| compound | symmetry | case | theory | remark | result |
|---|---|---|---|---|---|
| Ba2Au2Na2Te3Se | P1, triclinic | - | DFT-PBEsol | - | mean electronic relative permittivity 6.530; long-wavelength refractive index (mean over directions) 2.555 |
| Mn6Bi3Se2S | C2/m | - | DFT-PBEsol | not the ground state | bulk modulus 82 GPa |
| Ga3SbNAs3 | Amm2, orthorhombic | - | DFT-r2SCAN | without LO-TO splitting | highest zone-center phonon frequency 499 cm-1 |
| AlIn3P2As2 | Pmm2, orthorhombic | - | r2SCAN+SOC | - | theoretical band gap 0.94 eV |
| ZrBe2 | P6/mmm, hexagonal | - | DFT-r2SCAN | - | density of states within about 0.2 eV of the Fermi level 0.570 states/eV per atom; mean Fermi velocity 4.636 10⁵ m/s; Drude plasma energy (mean over directions) 4.953 eV; Drude plasma energy (in the basal plane) 4.392 eV; Drude plasma energy (along c) 5.918 eV; resistivity times mean free path, ρλ (mean over directions) 9.717 10⁻¹⁶ Ω m² |
| Ti2In2O7 | C2/m, monoclinic | - | PBEsol+DMFT | - | largest lasting moment of a d shell in the paramagnet 0.000 μB; largest instantaneous moment of a d shell 1.194 μB |
| ZrTaSnSe6 | P3m1 | - | r2SCAN+D3(BJ) | - | volume 24.5 Å³/atom |
| Al5P2Sb3 | Imm2, orthorhombic | - | DFT-r2SCAN | - | volume 25.5 Å³/atom |
| Zn3CdS2Se2 | Pm, monoclinic | - | DFT-r2SCAN | - | lowest optical phonon at the zone centre (negative if imaginary) 48.66 cm⁻¹ |
| TeSO4 | Ima2 | - | r2SCAN+D4 | - | hole mass (harmonic mean over directions) 3.759 m_e |
| Zn4Mg4S5Se3 | P3m1, trigonal | - | DFT-PBEsol | - | lowest optical phonon at the zone centre (negative if imaginary) 23.65 cm⁻¹; mean electronic relative permittivity 5.409; mean lattice thermal conductivity at 300 K 7.306 W/(m K); lattice thermal conductivity across the c axis at 300 K 8.891 W/(m K); lattice thermal conductivity along the c axis at 300 K 4.136 W/(m K); mean lattice thermal conductivity at 300 K with a single isotope of each element 7.587 W/(m K) |
| gallium nitride | - | sheared by +1.5% between the [0001] and [1-100] axes | Tersoff (force field) | - | energy relative to the unstrained cell 0.657 meV/atom; shear stress 1.240 GPa |